Calculated properties

| Crystal | Symmetry | Method | Result |
|---|---|---|---|
| Na2Y2B2TeO10 | P21/c | r2SCAN | EFG tensor eigenvalue V_zz for B 2.68 ×10²¹ V/m²; η_Q(B) 0.42; magnitude of e²qQ/h at the B site 2.63 MHz; highest NQR transition frequency for B 1.35 MHz; EFG tensor eigenvalue V_zz for Te 15.5 ×10²¹ V/m²; η_Q(Te) 0.29 |
| Sc₄RuAg₃ | P4/mmm | r2SCAN | ΔE_f -0.39 eV atom⁻¹ |
| La₂RhAu₃Al₄ | P4̄m2 | r2SCAN | Re ε_r at 633 nm wavelength -3.4; imaginary dielectric function ε_2(633 nm) 13 |
| ZrTa₂Ir₂Ga₂ | R3̄m | r2SCAN | Zr 4d partial density of states at the Fermi level per eV per Zr atom 0.47; Ta 5d partial density of states at the Fermi level per eV per Ta atom 0.16; Ir 5d partial density of states at the Fermi level per eV per Ir atom 0.11; Ga 4s partial density of states at the Fermi level per eV per Ga atom 0.002; Ga 4p partial density of states at the Fermi level per eV per Ga atom 0.15 |
| Cs2TlPu3O12 | C2/m | r²SCAN shifted to the HSE06 gap | index of refraction at 589 nm for light polarized 25° from the c-axis 2.31; refractive index at 589 nm for light polarized along b 2.38; refractive index at 589 nm for light polarized at 58° to a 2.49 |
| BaScMgSn2 | I-4m2 | r2SCAN | bulk modulus 43.6 GPa |
| KLiCdS₂ | P3m1 | r2SCAN | rigidity modulus 21.2 GPa; Young's modulus E 53.4 GPa; Poisson ratio 0.26; ρ 3.17 g/cc; bulk modulus 36.7 GPa; universal anisotropy index (5G_V/G_R + K_V/K_R − 6) 0.22 |
| C₁₄H₁₆ClNO₂ | P2₁ | r²SCAN+rVV10 | effective mass of holes in the b direction 6.7 m₀; hole eff. mass (2° from a) 10 m₀ |
| TaVCo | Amm2 | r2SCAN | Ta 5d partial density of states at the Fermi level per eV per Ta atom 0.68; V 3d partial density of states at the Fermi level per eV per V atom 0.89; Co 3d partial density of states at the Fermi level per eV per Co atom 0.79 |
| Zr₂NiRu | P4/mmm | r2SCAN | net spin moment 0.00 Bohr magnetons per atom |
| Sc₄AgAu₃ | R3̄m | r2SCAN | Sc 3d partial density of states at the Fermi level per eV per Sc atom 0.79; Ag 4d partial density of states at the Fermi level per eV per Ag atom 0.061; Au 5d partial density of states at the Fermi level per eV per Au atom 0.085 |
| ScNb2Pd9 | I4/mmm | r2SCAN | EFG tensor eigenvalue V_zz for Sc -1.51 ×10²¹ V/m²; η_Q(Sc) 0.00; magnitude of e²qQ/h at the Sc site 8.01 MHz; highest NQR transition frequency for Sc 1.72 MHz; EFG tensor eigenvalue V_zz for Nb -4.33 ×10²¹ V/m²; η_Q(Nb) 0.00 |
| CoNiCu₂ | R3m | r2SCAN | optical reflectivity R at 450 nm 61 %; optical reflectivity R at 550 nm 65 %; optical reflectivity R at 633 nm 70 %; optical reflectivity R at 650 nm 70 % |
| Sr2GdUO6 | Fm-3m | r²SCAN+U | net spin moment 0.80 Bohr magnetons per atom |
| H2SeO4 | P212121 | r²SCAN+rVV10 | m*_h,∥c 3.7 m₀; a-axis hole effective mass 8.9 m₀; effective mass of holes in the b direction 30 m₀ |
| SrSnSi | C2/m | r2SCAN | Re ε_r at 633 nm wavelength 13; imaginary dielectric function ε_2(633 nm) 14 |
| TiNiIrGa | F-43m | r2SCAN | m*_DOS (electrons) 4.0 m₀; N_c at 300 K 2e+20 per cm³; energy of the next same-spin conduction band above the lowest conduction band 0.17 eV; hole effective mass 0.52 m₀; hole density-of-states effective mass 2.3 m₀; hole effective density of states (Nv) at 300 K 8.8e+19 per cm³ |
| SrBi | P4/mmm | r²SCAN+rVV10 | optical reflectivity R at 450 nm 25 %; optical reflectivity R at 550 nm 48 %; optical reflectivity R at 633 nm 52 %; optical reflectivity R at 650 nm 52 % |
| MgAg₂In₂ | Pmmn | r2SCAN | EFG tensor eigenvalue V_zz for Mg -0.82 ×10²¹ V/m²; η_Q(Mg) 0.72; magnitude of e²qQ/h at the Mg site 3.94 MHz; highest NQR transition frequency for Mg 1.09 MHz |
| CaCuZnSn₂ | I4̄m2 | r2SCAN | EFG tensor eigenvalue V_zz for Ca 0.62 ×10²¹ V/m²; η_Q(Ca) 0.00; magnitude of e²qQ/h at the Ca site 0.616 MHz; highest NQR transition frequency for Ca 0.132 MHz; EFG tensor eigenvalue V_zz for Cu -1.30 ×10²¹ V/m²; η_Q(Cu) 0.00 |
| YAu₂Ga₂ | P4/nmm | r2SCAN | Y 4d orbital occupancy per atom 2.0; centroid of the occupied Y 4d PDOS (E_F = 0) -2.40 eV; Au 5d orbital occupancy per atom 9.5; centroid of the occupied Au 5d PDOS (E_F = 0) -5.37 eV; Ga 4s orbital occupancy per atom 1.2; centroid of the occupied Ga 4s PDOS (E_F = 0) -6.93 eV |
| C₂₀H₁₆N₂O₂ | P1̄ | r²SCAN+SOC | SOC-induced valence-band spin splitting 0.00 meV; VB spin-splitting coefficient α 0.00 eV Å; spin-orbit-induced spin splitting in the conduction band 0.00 meV; k-linear conduction-band spin-splitting coefficient 0.00 eV Å |
| Bi₂HfS₅ | Cmcm | HSE06 | computed energy gap 2.11 eV |
| Ba₄SbAs₂ | I4̄2d | r²SCAN+rVV10 | product of resistivity and electron mean free path along the least favourable axis 46.4 ×10⁻¹⁶ Ω m² |